Calculated properties

Q: What does PBEsol give for orthorhombic Co2Pt3 (#65)?
A: The lowest zone-centre optic mode frequency (negative when imaginary) is 77.62 cm⁻¹.

Task: estimate the PET-OMAD-S+D3(BJ) (machine-learned potential) result for monoclinic GaAs3Sb4Se4Te8 (#6).
Answer: lowest zone-centre optic mode frequency (negative when imaginary) 31.23 cm⁻¹

Q: What does PBEsol give for monoclinic CsAsH (#12)?
A: The lowest zone-centre optic mode frequency (negative when imaginary) is 47.87 cm⁻¹.

Task: estimate the SevenNet-l3i5 (machine-learned potential) result for rhombohedral BiYMg2O6 (#146).
Answer: lowest zone-centre optic mode frequency (negative when imaginary) 154.4 cm⁻¹

Q: What does EAM (force field) give for monoclinic CuAgNi6 (#12)?
A: The lowest zone-centre optic mode frequency (negative when imaginary) is 98.46 cm⁻¹.

Task: estimate the MACE-MPA-0 (machine-learned potential) result for orthorhombic Al6NiRuTi4 (#44).
Answer: lowest zone-centre optic mode frequency (negative when imaginary) 79.05 cm⁻¹

Task: estimate the PET-MAD-S 1.6 (machine-learned potential) result for trigonal Pb4Si7C (#156).
Answer: lowest zone-centre optic mode frequency (negative when imaginary) 26.05 cm⁻¹

Q: What does rVV10 give for monoclinic ordered MoReS3.5Te0.5 (#6)?
A: The lowest zone-centre optic mode frequency (negative when imaginary) is 24.72 cm⁻¹.

Q: What does r²SCAN give for Ta3Hf4 (I4/mmm)?
A: The lowest zone-centre optic mode frequency (negative when imaginary) is 52.65 cm⁻¹.

Task: estimate the MACE-MPA-0 (machine-learned potential) result for tetragonal AlNi2Ta2 (#127).
Answer: lowest zone-centre optic mode frequency (negative when imaginary) 78.15 cm⁻¹

Q: What does MACE-MPA-0+D3(BJ) (machine-learned potential) give for triclinic AlSbSSe3 (#1) (remark: doubtful: it relaxed to a cell whose proportions differ from the given one's by over 8%)?
A: The lowest zone-centre optic mode frequency (negative when imaginary) is 44.23 cm⁻¹.

Task: estimate the PET-OMat-S (machine-learned potential) result for hexagonal Hg2U (#191).
Answer: lowest zone-centre optic mode frequency (negative when imaginary) 44.88 cm⁻¹

Task: estimate the PBEsol result for CoFe2Zn (P4mm).
Answer: lowest zone-centre optic mode frequency (negative when imaginary) 179.5 cm⁻¹

Task: estimate the PBEsol result for monoclinic CdAg2GeO3Se (#8).
Answer: lowest zone-centre optic mode frequency (negative when imaginary) 31.01 cm⁻¹

Q: What does MACE-MPA-0 (machine-learned potential) give for tetragonal ZnPd3Sc4 (#123)?
A: The lowest zone-centre optic mode frequency (negative when imaginary) is 60.36 cm⁻¹.

Q: What does SevenNet-0 (machine-learned potential) give for tetragonal MgBaSbH (#129)?
A: The lowest zone-centre optic mode frequency (negative when imaginary) is 61.94 cm⁻¹.

Task: estimate the HSE06 result for tetragonal NaCoBa2N (#123).
Answer: lowest zone-centre optic mode frequency (negative when imaginary) 26.61 cm⁻¹

Q: What does PET-OMat-S (machine-learned potential) give for trigonal In3Co2 (#164)?
A: The lowest zone-centre optic mode frequency (negative when imaginary) is 107.1 cm⁻¹.

Task: estimate the PBEsol result for tetragonal Ni12PtFe3 (#123).
Answer: lowest zone-centre optic mode frequency (negative when imaginary) 79.83 cm⁻¹

Q: What does r²SCAN give for rhombohedral CaUO4 (#166)?
A: The lowest zone-centre optic mode frequency (negative when imaginary) is 161.3 cm⁻¹, the ε_∞ (isotropic average) is 5.633, the orientationally averaged refractive index in the long-wavelength limit is 2.373 and the refractive index difference n_e − n_o is -0.307.

Q: What does HSE12 give for Pt2Ga2Sn (P-3m1)?
A: The lowest zone-centre optic mode frequency (negative when imaginary) is 65.43 cm⁻¹.

Task: estimate the MACE-MPA-0 (machine-learned potential) result for cubic Na2CsAs (#225).
Answer: lowest zone-centre optic mode frequency (negative when imaginary) 73.64 cm⁻¹

Q: What does PET-OMat-S+D3(BJ) (machine-learned potential) give for trigonal La2CCl2 (#164)?
A: The lowest zone-centre optic mode frequency (negative when imaginary) is -157.3 cm⁻¹.

Q: What does PET-OMat-S (machine-learned potential) give for monoclinic Pb8Te3SeH8 (#12)?
A: The lowest zone-centre optic mode frequency (negative when imaginary) is -72.19 cm⁻¹.

Q: What does r²SCAN give for BeHg2Se2Te (P3m1)?
A: The lowest zone-centre optic mode frequency (negative when imaginary) is 18.48 cm⁻¹.

Task: estimate the r²SCAN result for monoclinic In4Al2Ca3 (#12) (remark: doubtful: this method may have relaxed the cell to another structure than the given one).
Answer: lowest zone-centre optic mode frequency (negative when imaginary) 34.85 cm⁻¹

Task: estimate the SevenNet-0 (machine-learned potential) result for Ir3Pt2Ag (Cm).
Answer: lowest zone-centre optic mode frequency (negative when imaginary) 52.89 cm⁻¹

Task: estimate the SevenNet-0 (machine-learned potential) result for orthorhombic FeTe5 (#65) (remark: doubtful: it relaxed to a cell whose proportions differ from the given one's by over 8%).
Answer: lowest zone-centre optic mode frequency (negative when imaginary) -66.23 cm⁻¹

Q: What does SevenNet-l3i5 (machine-learned potential) give for orthorhombic La6SiPb2 (#38) (remark: doubtful)?
A: The lowest zone-centre optic mode frequency (negative when imaginary) is 35.03 cm⁻¹.

Task: estimate the CHGNet 0.3.0 (machine-learned potential) result for orthorhombic NiGeF4 (#31).
Answer: lowest zone-centre optic mode frequency (negative when imaginary) -102.0 cm⁻¹

Q: What does MACE-MPA-0 (machine-learned potential) give for trigonal MoTiSi2C4 (#156)?
A: The lowest zone-centre optic mode frequency (negative when imaginary) is 98.24 cm⁻¹.

Q: What does PET-MAD-S 1.6 (machine-learned potential) give for In4NP2As (Pmm2)?
A: The lowest zone-centre optic mode frequency (negative when imaginary) is 56.99 cm⁻¹.